DFT results

In experiments on LiIO3 (P63), the static permittivity is 6.6 (for longitudinal-wave transducer element). Calculations on LiIO3 (P63) with BLYP yield a static permittivity of 8.1.